Computed values

rev-vdW-DF2 run on Se2 Sn1 in R-3m finished: directionally averaged hole effective mass (harmonic mean) = 0.926 m0